First-principles data

Task: estimate the HSE06 ΔSCF on r2SCAN+rVV10 geometries result for an O atom (in C6H18N3O3Zr; bonded to O and C; accepting an H bond from O) of the adsorbed product of the step O-Zr(NMe2)3* + O3 → O-Zr(NMe2)2(NMeCH2-OOOH)* (earlier: Zr(NMe2)4 binds at O-H and loses NMe2 as HNMe2) on OH-terminated α-cristobalite SiO2(101) bearing 4.9 single Si–OH groups per square nanometer (θ = 0.61 nm⁻²) (remark: its lab check passed, but had no case like this; the product may have lower forms; less sure, as electrons probably drifted into a level that the hole pulls down).
Answer: E_B(O 1s) (adsorbate-free surface E_vac = 0, calibrated to one experimental line) 539.02 eV and O 1s BE shift from the substrate signal 1.07 eV

Q: What does DD-r2SCAN give for a defect pair of hafnium on the indium site and tungsten on the indium site in Ga1 In1 O4 Zn1 (P2/m) (cation-ordered, two In sites, one 6-fold O-coordinated at a mean 2.19 Å, the other 6-fold O-coordinated at a mean 2.19 Å, total moment 1 μB (charge +3) and 2 μB (charge +2), metastable at charge +3) (remark: the pair isn't bound at some charges; from an extrapolated curve; such barriers missed their lab check, and real ones can be far lower)?
A: The height of the crossing point above the initial-state minimum in the configuration coordinate diagram, electron capture at q = +3 is 0.04 eV.

Task: estimate the rev-vdW-DF2 result for the band of the rock of NH2 bonded to Si (4 modes per cell) at the reacting site after the step N-H* + SiMe3(NMe2) → N-SiMe3* + HNMe2 on amorphous Si3N4 with 4.3 NH2 and 4.3 NH per nm² (1.2 nm² cell) (remark: such values missed their lab check in r2SCAN+rVV10; one small patch, and a learned potential made the glass; the product may have lower forms).
Answer: intensity-weighted ⟨ν̃_harm⟩ 906 cm-1

Task: estimate the HSE06 at r2SCAN's lattice result for a defect pair of titanium on the hafnium site and the hydrogen interstitial in ferroelectric orthorhombic HfO2 (charge state +1, C1 symmetry).
Answer: H-O bond distance at the defect site 0.973 Å and d(H···O) from the defect H to the closest acceptor it faces 1.813 Å

Task: estimate the RPBE on r2SCAN geometries result for lanthanum diffusion via vacancies in Al2 Pt1 (Fm-3m) (substitutional on the Al site, paired with V_Al) (remark: not checked against measurements; activation energies built on it missed their lab check).
Answer: 3D migration barrier 1.30 eV

Task: estimate the LC-ωPBE-D3(BJ)/SMD//B3LYP-D4 result for the aqueous reaction SiF3(SiH3) + NH2OH → SiF3(ONH2) + SiH4 (undissociated molecules at 1 mol/L in pure water, no explicit solvent) (remark: checked against only a few measurements).
Answer: change in Gibbs energy on reaction at 25 °C -85.7 kJ mol⁻¹

Task: estimate the HSE06 + one-dimensional multiphonon theory result for Re on Al's site in alpha-Al2O3 (R-3c) (net spin 2 μB at charge +2 and 3 μB at charge +1) (remark: depends on where the coupling is taken; such values missed their lab check badly, and real capture can be far faster).
Answer: direct MPE hole capture cross section at 300 K (initial charge +1) 2.1e-20 cm², direct MPE hole capture cross section at 150 K (initial charge +1) 2.4e-21 cm², direct MPE hole capture cross section at 450 K (initial charge +1) 6.9e-20 cm², direct multiphonon hole capture coefficient at 300 K for the defect in charge state +1 1.7e-13 cm³/s and local Arrhenius activation energy of the cross-section for capturing a hole at charge +1, near 300 K 0.08 eV

Q: What does rev-vdW-DF2 on r2SCAN+rVV10 geometries give for one Kr atom in glassy Ta2O5 (remark: not checked against measurements; a learned potential made the glass; in some cells one of the path's saddles is unconfirmed, so the barrier may be too low, or the energy may include a settling of the glass)?
A: The median permeation barrier over 5 cells (highest point on the lowest-barrier path through the glass, relative to the free gas) is 3.82 eV and the median migration energy E_m of 5 model cells (deepest site to the peak of the lowest-barrier path across the glass) is 3.29 eV.

Q: What does r²SCAN give for an O atom (bonded to 3 Ga; 3.73 Å from the defect) at interstitial H (charge +1; as a hydroxyl; nearest metals Ga at 2.3 Å, Ga at 2.8 Å, Ga at 2.9 Å, Zn at 2.9 Å and Ga at 3.1 Å) in a-Ga-Zn-O (cation ratio Ga:Zn = 5:1) (remark: such values missed their lab check; a learned potential made the glass)?
A: The ¹⁷O quadrupole coupling C_Q (eQV_zz/h) is 4.94 MHz and the η (EFG) is 0.80.

Q: What does GGA-PBEsol give for Sb_4/(2×2)-O/Ru(0001) (θ_O = 0.25 ML, O at hcp sites) (adsorbed without reacting with the surface) (remark: the same calculation in r2SCAN+rVV10 missed its lab check)?
A: The energy difference between heaped or upright and flat-lying structures (former minus latter) is 1.76 eV.

Q: What does B3LYP-D4/C-PCM give for the fifth transition state in the aqueous cleavage of the Ge-O bond of Ge(OH)F2-OSiH3 (a cluster model of SiGe's oxide) by OH⁻ (3 further explicit waters, etchant at 1 mol/L, associative path; at this point: Ge-O breaks)?
A: The Ge–O_LG distance (LG: leaving group) is 2.730 Å and the imaginary frequency magnitude is 48 cm-1.

Task: estimate the rev-vdW-DF2 result for solid FeRu2(CO)12 (molecular crystal, space group Aea2, 4 formula units per primitive cell).
Answer: lowest optical phonon frequency at Γ 9 cm-1

Task: estimate the HSE06-D3(BJ)//r2SCAN+rVV10 result for the reaction H2Se(g) → SeH* + H* (dissociative adsorption; SeH goes to the In atom and H to the P atom) at the two atoms of one dimer (bare In and bare P) on adsorbate-free InP(001)-2×4 with mixed dimers (lateral cell size 2.77 nm²) (remark: its k-points omit Γ, so the gap may be too wide).
Answer: theoretical E_gap (thin slab, incl. surface states, before reaction) 1.68 eV, highest occupied level of the slab relative to the vacuum level before the reaction -4.76 eV, slab LUMO energy relative to vacuum before the reaction step -3.08 eV, theoretical thin-slab E_g at the TS including surface states 1.71 eV and theoretical thin-slab E_g including surface states in the adsorbed-product state 1.68 eV

Q: What does LDA give for the antipolar o-phase of Hf0.5Zr0.5O2 with space group P 2_1/b 2_1/c 2_1/a (Pbca) (polar-phase (101) in-plane lattice, ε_∥ = +1%, this phase in its lowest-energy epitaxial orientation, single quasirandom Hf16Zr16O64 supercell) (remark: not checked against measurements)?
A: The shortest pseudocubic lattice parameter is 4.987 Å, the middle pseudocubic lattice parameter is 5.047 Å and the longest pseudocubic lattice constant is 5.212 Å.

Task: estimate the r2SCAN+rVV10 result for aluminum at the coincidence interface joining Mo(110) to a graphene bilayer (solute on the most compressed Mo site, 1.12 nm² per solute atom, 16:22 surface-cell match, 6.2° rotation, graphene strain -0.1% and -2.6%) (remark: not checked against measurements; an idealized interface, with no sites tried inside the graphene).
Answer: segregation energy relative to a substitutional site in bulk Mo (negative = favorable segregation) 0.20 eV

Q: What does HSE06 (relaxed in HSE06) give for a substitutional fluorine impurity (F_O) in an amorphous oxide of Ga and Zn in the atomic ratio 2:1 (site: O, original coordination: 2 Ga (1.82, 1.95 Å) + 1 Zn (1.98 Å), Fermi level: CBM, reference states: ½F2 and ½O2) (remark: a learned potential made the glass; not checked against measurements; one site in one model; includes a lasting rearrangement of the glass)?
A: The energy required to form the defect in charge state -1 is 0.14 eV.

Task: estimate the LAK on r2SCAN geometries result for a Zn atom (bonded to 4 O; 2.05 Å from the defect) at an O vacancy (charge +2; the missing O was bonded to 1 Ga and 3 Zn; nearest metals Zn at 2.0 Å, Zn at 2.0 Å, Ga at 2.2 Å, Zn at 2.8 Å and Ga at 3.0 Å) in amorphous In-Ga-Zn oxide (In:Ga:Zn = 1:3:6) (remark: such values missed their lab check; a learned potential made the glass; includes a lasting rearrangement of the glass; the sign means little, as η is near 1).
Answer: nuclear quadrupole coupling constant C_Q of ⁶⁷Zn -17.8 MHz

Task: estimate the PBE0-D3(BJ)//ωB97X-D3(BJ) result for the homogeneous gas reaction in which RhCl(CO) oxidatively adds H2S to afford RhH(SH)Cl(CO) (remark: the same calculation in ωB97M-V missed its lab check on activation energies).
Answer: ΔH‡ (298 K, triplet path, vs. separated reactants) 21.2 kJ mol⁻¹

Task: estimate the r2SCAN with half a core hole result for an O atom (neighbours Ga at 1.91 Å (which has 5 O), In at 2.08 Å (5 O), In at 2.13 Å (5 O)) in a-In-Ga-O (cation ratio In:Ga = 1:1) (defect-free, melt-quenched sample 5, broadened by 1 eV, energy scale aligned to the experimental peak of ZnO) (remark: such values missed their lab check; a learned potential made the glass).
Answer: X-ray absorption onset E_onset at the O K edge (0.25 Mb criterion) 531.41 eV, O K-edge XAS intensity-weighted average energy (IWAE, 528–548 eV) 538.84 eV, photon energy of the 1st of 3 absorption maxima at the oxygen K edge 533.0 eV, energy of the 2nd of 3 maxima in the oxygen K-edge X-ray absorption spectrum 535.6 eV and energy of the 3rd of 3 peaks in the O K-edge XAS spectrum 540.9 eV

Q: What does GGA-PBEsol give for diffusion of fluorine along the Σ3 (112)[1-10] symmetrical tilt grain boundary in body-centered cubic molybdenum (remark: the same calculation in r2SCAN missed its lab check)?
A: The interstitial F E_m ∥ [1-10] is 0.84 eV and the interstitial F E_m ∥ [11-1] is 0.95 eV.

Q: What does r2SCAN+rVV10 give for O-substituted 2H-WSe2 (P63/mmc, 6.25% of the Se sublattice, 2.0×10²¹ dopants/cm³) (layered bulk crystal, periodically repeated neutral dopants, lattice parameters fixed at the undoped r2SCAN+rVV10 values) (remark: not checked against measurements)?
A: The mean Δa/a_0 (free cell) is -0.646 %, the c-axis strain ε_c for an unconstrained cell is 0.255 %, the lattice strain perpendicular to the c axis upon cell relaxation is -1.096 %, the solute lattice expansion coefficient (linear strain per solute number density) is -3.20 Å^3 and the theoretical change in E_g due only to the lattice strain from the dopants is 0.023 eV.

Q: What does r2SCAN+rVV10 give for Ta(NtBu)(NEt2)3 adsorbed on Si(111), with one Cl on each top Si atom (coverage 0.65 per nm², intact) (remark: the gap nearly closes, so it's sensitive to the cell and method)?
A: The shortest nonbonded H···Cl distance between adsorbate H and surface Cl is 2.72 Å and the largest change in Ta-N bond length on adsorption is -0.012 Å.

Q: What does r2SCAN with HSE06 band edges give for F on Se's site in MgZn3Se4 (P-43m) (an ordered alloy) (remark: this method missed its lab check)?
A: The highest stable defect charge state is 1 e and the lowest stable charge state is -1 e.

Q: What does ωB97M-V/C-PCM//B3LYP-D4 with no outer waters give for the displacement of H2O from [Bi(NH3)3(H2O)5]³⁺ by NH3 to form [Bi(NH3)4(H2O)4]³⁺ in aqueous solution (remark: the same calculation in ωB97M-V/SMD missed its lab check)?
A: The decadic logarithm of the complexation constant at 25 °C is 4.7.